Simulation summary

Q: What does GAM give for GaAlIn2As2Sb2 [No. 6] ((001) biaxial strain, ε = +3%)?
A: The atomic volume is 32 Å3/atom.